## monoclinic HfTi2TaN4 in No. 10
PBE results
average distance from the Ta site to its 6 nearest neighbors: 2.204 Å

## monoclinic Pb2BiTaS6 in No. 12
PBE results
average distance from the Ta site to its 6 nearest neighbors: 2.457 Å

## monoclinic TaZrTi2N4 in No. 12
r2SCAN results
average distance from the Ta site to its 6 nearest neighbors: 2.201 Å

## monoclinic W3TaO8 in No. 10
PBE results
average distance from the Ta site to its 6 nearest neighbors: 2.060 Å